crystal  symmetry  method  result
Ga2PdBa8  C2/m  r2SCAN meta-GGA  mean Bader charge (Ba) 0.78 e; mean Bader charge (Pd) -2.09 e; mean Bader charge (Ga) -2.08 e
Ni2AgSe3  P-3m1  r2SCAN meta-GGA  mean Bader charge (Ag) 0.30 e; mean Bader charge (Ni) 0.39 e; mean Bader charge (Se) -0.36 e
GaInCu2Se4  I-4  r2SCAN meta-GGA  mean Bader charge (Cu) 0.42 e; mean Bader charge (In) 1.12 e; mean Bader charge (Ga) 1.05 e; mean Bader charge (Se) -0.75 e
Ga4Cu3MnY2  P-4m2  r2SCAN meta-GGA  mean Bader charge (Y) 1.72 e; mean Bader charge (Mn) 0.31 e; mean Bader charge (Cu) -0.67 e; mean Bader charge (Ga) -0.44 e